Compound & Space group & System & Functional & Calculated VBM–CBM gap [eV] & measured \\
\hline
zincblende zinc(II) selenide & - & - & GW (G0W0@PBEsol) & 2.05 & band gap 2.58 eV (298 K) \\
S2Se2SnZr & - & nanosheet & HSE06 & 0.18 & - \\
TiO2 & Fd-3m & - & HSEsol & 4.84 & TiO2 (phase not stated): band gap 3.2 eV \\
Sb2S3 (antimony(III) sulfide) & - & nanosheet, uniaxial strain of +1.6% parallel to the shortest primitive vector & SCAN & 0.80 & - \\